| Crystal | Case | Theory | Remark | Lattice thermal conductivity at 300 K (with only the defect's mass change) [W/(m K)] |
|---|---|---|---|---|
| 3C-SiC | Ca replacing Si, charge -1, 1 unpaired electron, no free-carrier scattering, 1e20 defects/cm³ | HSE06 (partly with r²SCAN force constants) + T-matrix and Boltzmann transport | the same calculation in r2SCAN missed its lab check on dopants that give free carriers; leaves out scattering by the defect's spin or reorientation; may not be converged in the phonon mesh; from a small supercell, whose images affect the defect strongly | 451 |